Simulation summary

* amorphous Si2Tb2O7 on monolayer WSe2: dielectric-dependent PBE0 (remark: a learned potential made the glass; this method failed its lab check; 4f levels left out) calculated insulator gap 7.243 eV
* 4H-SiC covered by NbO1.82N0.45: dielectric-dependent PBE0 (remark: a learned potential made the glass) calculated insulator gap 3.742 eV
* 4H-SiC covered by Nb0.8P0.2O2.5: dielectric-dependent PBE0 (remark: a learned potential made the glass) calculated insulator gap 5.369 eV
* 4H-SiC covered by Zr0.6Zn0.4O1.6: dielectric-dependent PBE0 (remark: a learned potential made the glass) calculated insulator gap 5.286 eV
* amorphous Hf0.5Sr0.5O1.09N0.27 on 4H-SiC: dielectric-dependent PBE0 (remark: a learned potential made the glass) calculated insulator gap 4.159 eV
* 4H-SiC covered by Mg0.6Ta0.4O1.6: dielectric-dependent PBE0 (remark: a learned potential made the glass) calculated insulator gap 6.568 eV
* GaN covered by Sc0.7Er0.3O1.5: dielectric-dependent PBE0 (remark: a learned potential made the glass; 4f levels left out) calculated insulator gap 5.860 eV
* amorphous Tb0.7Ba0.3O0.98N0.25 on 4H-SiC: dielectric-dependent PBE0 (remark: a learned potential made the glass; 4f levels left out) calculated insulator gap 3.174 eV
* 4H-SiC covered by Ca0.7Zr0.3O1.3: dielectric-dependent PBE0 (remark: a learned potential made the glass) calculated insulator gap 5.580 eV
* Si covered by B0.6Al0.4O1.5: dielectric-dependent PBE0 (remark: a learned potential made the glass; this method failed its lab check) calculated insulator gap 8.820 eV
* monolayer MoS2 covered by La0.8Sc0.2O1.5: dielectric-dependent PBE0 (remark: a learned potential made the glass; this method failed its lab check) calculated insulator gap 5.326 eV
* amorphous Hf0.6Ti0.4O2 on GaN: dielectric-dependent PBE0 (remark: a learned potential made the glass) calculated insulator gap 5.333 eV
* InAs covered by Al2Hf2O7: dielectric-dependent PBE0 (remark: a learned potential made the glass; this method failed its lab check) calculated insulator gap 6.642 eV
* GaN covered by Nb0.9Ta0.1O2.5: dielectric-dependent PBE0 (remark: a learned potential made the glass) calculated insulator gap 5.342 eV
* Ge covered by Hf0.8Ti0.2O1.45N0.36: dielectric-dependent PBE0 (remark: a learned potential made the glass; this method failed its lab check) calculated insulator gap 4.471 eV
* amorphous Si0.8Al0.2O0.76N0.76 on 4H-SiC: dielectric-dependent PBE0 (remark: a learned potential made the glass) calculated insulator gap 6.112 eV
* amorphous B0.8Mg0.2O1.4 on GaN: dielectric-dependent PBE0 (remark: a learned potential made the glass) calculated insulator gap 8.942 eV
* Si3Ge covered by Si0.6Ca0.4O1.6: dielectric-dependent PBE0 (remark: a learned potential made the glass; this method failed its lab check) calculated insulator gap 7.885 eV
* GaN covered by Al0.7Ta0.3O1.54N0.17: dielectric-dependent PBE0 (remark: a learned potential made the glass) calculated insulator gap 6.074 eV
* 4H-SiC covered by HoYO3: dielectric-dependent PBE0 (remark: a learned potential made the glass; 4f levels left out) calculated insulator gap 5.662 eV
* amorphous P0.6Zr0.4O2.3 on monolayer WS2: dielectric-dependent PBE0 (remark: a learned potential made the glass; this method failed its lab check) calculated insulator gap 7.580 eV
* InAs covered by SrO: dielectric-dependent PBE0 (remark: a learned potential made the glass; this method failed its lab check) calculated insulator gap 4.125 eV
* amorphous Ca0.6Si0.4O1.4 on GaN: dielectric-dependent PBE0 (remark: a learned potential made the glass) calculated insulator gap 6.775 eV
* GaN covered by Ga0.8Ho0.2O1.5: dielectric-dependent PBE0 (remark: a learned potential made the glass; 4f levels left out) calculated insulator gap 5.074 eV